First-principles data

formula; space group; theory; net magnetic moment [μB/atom]
trigonal LiSiON; P3m1; r2SCAN; 0.0
tetragonal Ce₂MgSn₄Bi; I4/mmm; r2SCAN; 0.0